At the r²SCAN molecular dynamics level, the recoil ejection of GeH2 from the surface of slab of Si₀.₅Ge₀.₅(100)-(2×1) with each dimer atom capped by a single H and HCl subsequently added at an areal density of 1.6 nm⁻² (kick along the outward normal to the group GeH2 as a whole, which has 1 Ge-Ge and 1 Ge-Si bonds to the surface and whose Ge lies 1.82 Å below the highest atom, 1.22 nm² cell at 0 K, one trajectory after a recoil of 5.786 eV) shows an atomic-sphere magnetic moment of the GeH₂ group at t = 13.99 fs of 0.00 μ_B, an atomic-sphere magnetic moment of the GeH₂ group at t = 29.39 fs of 0.00 μ_B, an atomic-sphere magnetic moment of the GeH₂ group at t = 49.17 fs of 0.00 μ_B, an atomic-sphere magnetic moment of the GeH₂ group at t = 76.61 fs of 0.00 μ_B, an atomic-sphere magnetic moment of the GeH₂ group at t = 117.66 fs of 0.00 μ_B and an atomic-sphere magnetic moment of the GeH₂ group at t = 166.52 fs of 0.00 μ_B.